Computed values

We ran HSE06@PBE on a two-dimensional (2D) nanosheet of CaH₂O₂ (under an in-plane biaxial strain of +1.5%) and found that its theoretical smallest valence-to-conduction band gap at the same k-point is 5.354 eV.

When ordered In₀.₂₅Ga₀.₇₅Se (P3m1) is calculated with PBE+D3(BJ), the ρ is 5.171 g/cc, the mean nearest-neighbour (NN) spacing is 2.514 Å, the unit-cell parameter a is 3.829 Å, the length of lattice vector c is 16.18 Å and the average nearest-neighbor distance at the 3-coordinate Se site is 2.525 Å.

We ran SevenNet-0 (machine-learned potential) on ErAgSn intermetallic (F4̄3m) (remark: without LO-TO splitting) and found that its highest-frequency Γ mode without LO–TO splitting is 138 cm-1.

When ordered GaAs₀.₇₅Sb₀.₂₅ (Pmm2) is calculated with DFT-r2SCAN, the ΔEf is -0.38 eV per atom.

We ran rev-vdW-DF2 on Ge2SbAsTe5 (P3m1) and found that its unit-cell parameter a is 4.212 Å, its length of lattice vector c is 16.88 Å, its ρ is 6.275 g/cc and its mean nearest-neighbour (NN) spacing is 2.958 Å.

We ran DFT-r2SCAN on Cs2LaLuS4 (C2/m) and found that its harmonic mean of the directional hole effective masses is 0.814 m_e.

We ran PET-OMat-S (machine-learned potential) on NiZnSn₂ intermetallic (P3̄m1) (remark: without LO-TO splitting) and found that its highest-frequency Γ mode without LO–TO splitting is 222 cm-1.

We ran HSE03 on TiOSe (F4̄3m) (constrained to the ZrOSe lattice) and found that its theoretical smallest valence-to-conduction band gap at the same k-point is 1.042 eV.